Compound  Symmetry  Case  Functional  Remark  Result
AlAs  F-43m  in compression along [111], other stresses relaxed  DFT-PBEsol  not checked against measurements; in r2SCAN an instability sets in before the peak  ideal compressive strength (first peak of the true stress) 18.9 GPa; engineering compressive strain at the peak stress 21.1 %
InAs (indium arsenide)  F-43m  under uniaxial compression along [100], all other stress components relaxed  RPBE  not checked against measurements  ideal compressive strength (first peak of the true stress) 5.13 GPa; engineering compressive strain at the peak stress 22 %
SiC (silicon carbide)  F-43m  under uniaxial compression along [111], all other stress components relaxed  DFT-r2SCAN  not checked against measurements  ideal compressive strength (first peak of the true stress) 136.7 GPa; engineering compressive strain at the peak stress 24 %; ratio of the ideal strength to the Young's modulus 0.240
CoAl (cobalt aluminide)  Pm-3m  under uniaxial compression along [110], all other stress components relaxed  DFT-PBEsol  not checked against measurements  ideal compressive strength (first peak of the true stress) 27.9 GPa; engineering compressive strain at the peak stress 12 %